First-principles data

## Zr2HfSiO8 (space group I-42m, No. 121)
DFT (PBEsol) results
static k value: 21.4